First-principles data

formula  space group  functional  bulk modulus [GPa]
cubic ordered Ba0.75Ca0.25O  Pm-3m, no. 221  LDA  91
orthorhombic Al5Ru6Mo  Immm, no. 71  PET-OMAD-S (machine-learned potential)  217
tetragonal AlAu5Mg4  P4/mmm, no. 123  MACE-MPA-0 (machine-learned potential)  81
orthorhombic AlV2Ti3  Cmmm, no. 65  r2SCAN  134
Rb2NiCl5  I4mm  PBEsol  14
Sn2HgBi2  P-1  PBEsol  51
orthorhombic Co5MoTi6  Immm, no. 71  MACE-MPA-0 (machine-learned potential)  175
rhombohedral Sc2SiS  R-3m, no. 166  PET-OMat-S (machine-learned potential)  79
tetragonal ZnIrMg6  I4/mmm, no. 139  HSE06  57
rhombohedral RhFrF6  R-3, no. 148  PBEsol  9